Task: estimate the r2SCAN result for the (001) facet of Ag1 As1 Fe1 (P4/nmm) (18.0 Å thick) (remark: doubtful).
Answer: N(E) within ~0.2 eV of E_F 0.427 states/eV per atom

Q: What does PBEsol give for the (010) facet of Co1 Cu1 Si2 (Pmn2_1) (10.4 Å thick)?
A: The N(E) within ~0.2 eV of E_F is 0.407 states/eV per atom.

Task: estimate the r2SCAN result for the (10-10) facet of C1 N2 Ti3 (P-3m1) (10.5 Å thick).
Answer: N(E) within ~0.2 eV of E_F 0.344 states/eV per atom

Q: What does PBEsol give for the (110) facet of Al1 Ru2 Ti1 (P4/mmm) (8.5 Å thick)?
A: The N(E) within ~0.2 eV of E_F is 0.693 states/eV per atom.

Q: What does PBE give for a (100) film of WP (about 9 Å thick, with N for the outermost P)?
A: The N(E) within ~0.2 eV of E_F is 0.584 states/eV per atom.

Q: What does PBE give for the (100) facet of B11 TiAg (P4/nmm) (5.8 Å thick)?
A: The N(E) within ~0.2 eV of E_F is 1.126 states/eV per atom.

Task: estimate the PBE result for the (111) surface of Fe (Fm-3m) (13.8 Å film) (remark: doubtful).
Answer: N(E) within ~0.2 eV of E_F 1.810 states/eV per atom

Q: What does PBE give for the (110) facet of Ga1 Ir1 Li2 (F-43m) (4.2 Å thick)?
A: The N(E) within ~0.2 eV of E_F is 0.401 states/eV per atom.

Task: estimate the vdW-DF2 result for the (001) facet of Ge1 Si1 Ti1 (C2/c) (10.8 Å thick).
Answer: N(E) within ~0.2 eV of E_F 0.642 states/eV per atom

Q: What does PBE give for the (100) facet of As1 Mo2 P1 (Pmn2_1) (6.6 Å thick)?
A: The N(E) within ~0.2 eV of E_F is 0.800 states/eV per atom.

Q: What does PBEsol give for the (001) facet of body-centered tetragonal In (6.5 Å thick) (remark: doubtful)?
A: The N(E) within ~0.2 eV of E_F is 0.586 states/eV per atom.

Task: estimate the PBE result for a slab cut parallel to the (11-20) plane of C1 Ta1 (roughly 8 Å in thickness, outermost Ta sites occupied by W).
Answer: N(E) within ~0.2 eV of E_F 0.596 states/eV per atom

Q: What does LDA give for the (010) facet of Ge2 Pd1 Pt1 (Pmn2_1) (11.4 Å thick)?
A: The N(E) within ~0.2 eV of E_F is 0.324 states/eV per atom.

Task: estimate the PBEsol result for the (110) facet of body-centered cubic Ta (9.3 Å thick).
Answer: N(E) within ~0.2 eV of E_F 1.287 states/eV per atom

Task: estimate the r2SCAN result for the (001) facet of Ir1 Si2 Ti1 (P2_1/m) (12.0 Å thick).
Answer: N(E) within ~0.2 eV of E_F 0.504 states/eV per atom

Q: What does PBEsol give for Ir1 O2 (P4_2/mnm)?
A: The N(E) within ~0.2 eV of E_F is 0.480 states/eV per atom.

Q: What does r2SCAN+SOC give for the (11-20) surface of ThPb (R-3m) (8.7 Å film)?
A: The N(E) within ~0.2 eV of E_F is 0.679 states/eV per atom.

Q: What does rev-vdW-DF2 give for a freestanding sheet of Cu1 O2 Sn1 (P4mm) (1-layer-thick film) (remark: doubtful)?
A: The N(E) within ~0.2 eV of E_F is 0.241 states/eV per atom.

Q: What does r2SCAN give for the (100) facet of beta-Bi2Pd (8.4 Å thick)?
A: The N(E) within ~0.2 eV of E_F is 0.487 states/eV per atom.

Task: estimate the PBE result for the (10-11) facet of Ag1 Au4 (R-3m) (5.0 Å thick).
Answer: N(E) within ~0.2 eV of E_F 0.318 states/eV per atom

Task: estimate the r2SCAN result for the (100) surface of Nb2CN (Imm2) (9.0 Å film).
Answer: N(E) within ~0.2 eV of E_F 0.578 states/eV per atom

Q: What does r2SCAN give for TaNbAl6 (C2/m)?
A: The N(E) within ~0.2 eV of E_F is 0.125 states/eV per atom.

Task: estimate the PBEsol result for Heusler FeCo2Ge (Fm-3m) (remark: doubtful).
Answer: N(E) within ~0.2 eV of E_F 0.893 states/eV per atom and spin polarization near the Fermi level -56.55 %

Task: estimate the rev-vdW-DF2 result for the (11-20) surface of Re3N (P-6m2) (8.4 Å film).
Answer: N(E) within ~0.2 eV of E_F 0.645 states/eV per atom